LaRuPtGa₂ in P4/nmm, #129 by r2SCAN meta-GGA → shear elastic modulus 28.5 GPa, Young's modulus (Y) 79.2 GPa, Poisson ratio 0.39, density ρ 9.86 g/cm³, incompressibility K 122 GPa, universal anisotropic index 0.24